Calculated properties

1. B19 MoPt, -2.4% (010) biaxial strain: HSE06 mean atomic volume 14 Å^3/atom